crystal, space group, case, method, remark, calculated E_gap [eV], experiment
molybdomenite (PbSeO3), -, -, hybrid DFT (HSE06), -, 4.17, band gap 3.17 eV
RbV2As2, I4/mmm, -, r2SCAN+rVV10, -, 0.00, -
Ca2TmAgTe4, Cmmm, -, HSEsol, 4f levels left out, 1.95, -
Eu2AlTaO6, R-3, -, DFT (PBE), -, 0.22, -
LiTl2YCl6, Fm-3m, -, hybrid DFT (HSE06), -, 5.32, -
K6AuO2I, Fm-3m, -, r2SCAN+rVV10, -, 1.36, -
Cr3N2H, R-3m, -, DFT (PBE), -, 0.00, -
Ta2ReCo, Fm-3m, NM calculation, DFT (r2SCAN), -, 0.00, -
ErAu3, Pm-3m, -, DFT (PBE), 4f levels left out, 0.00, -
Ba2AgFeO5, P4/mmm, -, DFT (r2SCAN), -, 0.00, -
RbNaCu2O4, P-1, -, r2SCAN+rVV10, -, 1.09, -
Rb4K2Xe3Te3, I4/mmm, -, hybrid DFT (HSE06), -, 3.02, -